r2SCAN+rVV10 gives PtSiS3 (space group C2/m, #12) a hole mass (harmonic mean over directions) of 0.974 m_e and a median energy of the optical transitions of 5.826 eV.